Calculated properties

BaIrIn4 (Pmma), (001) surface by r²SCAN (remark: on (001), next to Ba and In) -> r2SCAN final-state (FS) energy of CH4 split into neighbouring adsorbates 0.22 eV
FeAlSi (I4mm), (110) surface by r²SCAN (remark: on (110), N next to Al, H to Fe) -> DFT-r2SCAN reaction barrier for NH3 dissociation from the adsorbed molecular precursor 1.21 eV, dissociative adsorption barrier of gas-phase NH3 (r2SCAN) 0.50 eV, r2SCAN saddle-point energy for NH3 dissociation 0.502 eV
Al2Ti5N3 (R-3m) by r²SCAN -> calculated density 4.51 g/cc, ΔE vs. competing phases 9 meV per atom, E_coh per atom 5.92 eV atom⁻¹, electronic DOS g(E_F) 0.53 per eV per atom
La2Ga6Al (#164), O interstitial defect by r²SCAN -> O binding energy (one added atom) 3.22 eV, volume change on inserting one O atom 8.0 Å^3, Δμ_tot of the cell upon incorporation of a single O atom 0.00 μ_B